hybrid DFT (HSE06) predicts that a platinum–zinc defect pair (PtSi–ZnSi) in diamond cubic silicon (space group No. 227) (overall spin moment 0 μB when the defect charge is 0, 1 μB when it is -1) (remark: such barriers missed their lab check, and real ones can be far lower) has a non-radiative electron-capture barrier by Marcus theory, starting from charge state 0 of 0.01 eV.
DFT (r2SCAN) gives Be on Hf's site in monoclinic HfO2 (space group P21/c) (net spin 1 μB at charge -1 and 0 μB at charge -2) (remark: it has rearranged away from the named sites; one charge is never the lowest (negative U); from an extrapolated curve; such barriers missed their lab check, and real ones can be far lower) a non-radiative electron-capture barrier by Marcus theory, starting from charge state -1 of 2.32 eV.
DD-r²SCAN predicts that interstitial Rh in 4H-SiC (space group P63mc) (net spin 1 μB at charge 0 and 0 μB at charge -1) (remark: the carrier changes its orbital on the way; such barriers missed their lab check, and real ones can be far lower) has a hole capture barrier from Marcus theory (initial charge state -1) of 0.46 eV.